CdCN2 (cadmium cyanamide) in R-3m, (11-20)-oriented surface, film 12.3 angstroms in thickness
functional: PBEsol
ionization potential (IP): 5.0 eV

CaF2 (calcium fluoride) in Fm-3m, (311)-oriented surface, film 6.5 angstroms in thickness
functional: SG4
ionization potential (IP): 7.9 eV
measured: CaF2 (Fm-3m): ionisation energy = 11.96 eV (printed as work function, counted from valence band top)

BaCoTe2O8 (100) in C2/m, film 8.5 angstroms in thickness
functional: HISS
ionization potential (IP): 7.6 eV

ZnBi2F12, free-standing 2D crystal
functional: PBEsol
ionization potential (IP): 10.5 eV

Si (silicon) in Ia-3, (110)-oriented surface, 4.7-Å-thick slab passivated with hydrogen
functional: LDA
ionization potential (IP): 5.1 eV

LiBaInCl6 in P312, (11-20) surface, 13.1 Å film
functional: PBEsol
ionization potential (IP): 7.2 eV

FrKCl2 (11-20) in R-3m, film 9.3 angstroms in thickness
functional: HLE16
ionization potential (IP): 6.8 eV

Cs2OsO2Cl4 (100) in I4/mmm, film 3.6 angstroms in thickness
functional: r²SCAN
ionization potential (IP): 6.0 eV

MgCd2Zn2S5 (010) in Cm, film 5.9 angstroms in thickness
functional: HISS+SOC
ionization potential (IP): 7.0 eV

AgBSe2, Ge substituting for B in a sheet, 1 in 8
functional: r²SCAN
remark: doubtful
ionization potential (IP): 5.3 eV

SnGe2 in Imma, (110) surface, 11.9 Å film, hydrogen-capped
functional: HSE06
ionization potential (IP): 4.8 eV

HfTeH2 (11-20) in R3m, film 5.3 angstroms in thickness
functional: r²SCAN
ionization potential (IP): 5.1 eV

MgZn2SSe2 (11-20) in P3m1, film 4.0 angstroms in thickness
functional: HSEsol
ionization potential (IP): 6.7 eV

CaBiO2I (110) in Cmcm, film 20.9 angstroms in thickness
functional: LDA
ionization potential (IP): 5.7 eV

ZnTiN2 in Pna21, (010) surface, 9.7 Å film
functional: r2SCAN+rVV10
ionization potential (IP): 4.6 eV

HgZn2O3 (010) in Fdd2, film 5.1 angstroms in thickness
functional: HSE06
ionization potential (IP): 6.6 eV

AgInZrTe3 (010) in P2_1/m, film 4.1 angstroms in thickness
functional: r²SCAN
ionization potential (IP): 5.6 eV

SrSn2Te3 (110) in Pmc2_1, film 12.1 angstroms in thickness
functional: PBEsol
ionization potential (IP): 4.3 eV

Ga2Te5 (digallium pentatelluride) in C2/m, free-standing 2D crystal, 1L nanosheet
functional: r2SCAN+D4
ionization potential (IP): 5.1 eV

Cd4ZnSe5 (11-20) in R3m, film 8.5 angstroms in thickness
functional: r2SCAN+D3(BJ)
ionization potential (IP): 6.0 eV

Sn2GeS2Se4 in C2/m, free-standing 2D crystal, 2L
functional: rVV10
ionization potential (IP): 6.1 eV

BiSeBr (bismuth selenobromide) in P3m1, free-standing 2D crystal, 2L
functional: r2SCAN+D3(BJ)
remark: doubtful
ionization potential (IP): 6.0 eV

Mg2Zn3S5 in I-4m2, (100) surface, 7.7 Å film
functional: LDA
ionization potential (IP): 6.2 eV

CdInSbSe, film, in (11-20) orientation,, about 9 Å thick, orientation given in the ordered crystal's axes, with arsenic in place of the outermost antimony
functional: HSE06
ionization potential (IP): 5.6 eV

Zn3S2Te (10-10) in P6_3mc, film 6.8 angstroms in thickness
functional: HSE03+SOC
ionization potential (IP): 5.1 eV

Si4C3Ge (110) in Pmc2_1, film 8.6 angstroms in thickness
functional: HSE12
ionization potential (IP): 5.7 eV

Ga2SeS in P-3m1, free-standing 2D crystal, 2L
functional: r2SCAN+D3(BJ)
ionization potential (IP): 6.0 eV

Y2AuP2O (110) in C2/m, film 11.5 angstroms in thickness
functional: HSE06
ionization potential (IP): 3.6 eV

CdHgAsBr in Pmma, sheet, 2 layers
functional: r2SCAN+D3(BJ)
ionization potential (IP): 5.8 eV

SrY2F8 (001) in C2, film 10.3 angstroms in thickness
functional: PBEsol
ionization potential (IP): 8.2 eV

Fr5HF4 in I4/m, (001) surface, 9.2 Å film
functional: r2SCAN+D4
ionization potential (IP): 3.3 eV

AgSbS (100) in Pnma, film 12.3 angstroms in thickness
functional: mBEEF
ionization potential (IP): 5.0 eV